DFT results

Formula, Symmetry, System, Functional, Remark, E_surf [J m-2]
Ba₂CdSe₃(102) surface, Pnma, -, r²SCAN+rVV10, -, 0.69
Sc₈ZrN₆(011̄8) surface, R3̄, -, r2SCAN, -, 2.23
Zr₂V₃Ni(213̄0) surface, P6₃/mmc, -, r2SCAN, -, 2.14
LiNdS2, P21/c, (102) surface, r²SCAN+rVV10, -, 0.71
YFe₃(101̄2) surface, P6₃/mmc, -, r2SCAN, -, 1.77
La₄Ge₇(001) surface, C222₁, -, r2SCAN, -, 0.76
MnSn₂ (manganese distannide), I4/mcm, (211) face, r2SCAN, -, 0.75
LaSnO(100) surface, P4/nmm, -, PBEsol, -, 0.76
TaNbMo(010) surface, Fmm2, -, r2SCAN, -, 2.56
La₆Pt₂N(101) surface, P2₁/c, -, r2SCAN, perhaps lowered by a distortion, 0.81
Ba₃Zn₅In₂O₁₁(111) surface, F4̄3m, -, r2SCAN, may be polar, 1.16
YCu₂(010) surface, Imma, -, r2SCAN, -, 1.35
RaPtSi₃(110) surface, I4mm, -, r2SCAN, -, 0.77
ScCu₃(112) surface, I4/mmm, -, r2SCAN, -, 1.45
Cu₂ZnSiTe₂Se₂(201̄) surface, C2, -, r²SCAN+rVV10, may be polar, 0.57
hexagonal terbium trihydroxide(123̄0) surface, P6₃/m, -, r2SCAN, -, 0.44
MnVTe3, R-3, (0001) surface, r²SCAN+rVV10, -, 0.47
CaNbO4, P21/c, (21-2) surface, r2SCAN, -, 0.92
HgZn₂Se₃(010) surface, Cc, -, r2SCAN, -, 0.30
ZrZnGa₂(111) surface, P4/mmm, -, r2SCAN, -, 1.29
Zn₂TeSe(102) surface, I4̄2d, -, r2SCAN, -, 0.36
Ag₂HgSiSe₃S(010) surface, Pmn2₁, -, r²SCAN+rVV10, -, 0.27
Sm2Fe15Co2, Cm, (001) surface, r2SCAN, -, 1.89
Heusler CuAuZn₂(221) surface, -, -, PBEsol, -, 1.24
Cr₂SiO₄ (chromous orthosilicate), Fddd, (131) face, r2SCAN, -, 1.10
YGe₂(010) surface, Cmmm, -, PBEsol, -, 0.79
ThSi2, I41/amd, (103) surface, PBEsol, -, 1.10
Cu₅O₂(AsO₄)₂(110) surface, P1̄, -, r²SCAN+U, -, 0.53
GaAl₄Sb₅(100) surface, Imm2, -, r2SCAN, -, 0.64
Rh₄In₃Ga(104) surface, P4/mmm, -, r2SCAN, -, 1.26
Tl8HfTi7W8O40F8, Cm, (11-1) surface, r2SCAN, perhaps lowered by a distortion, 1.01
half-Heusler LuPtSb(210) surface, -, -, r²SCAN+rVV10, -, 1.63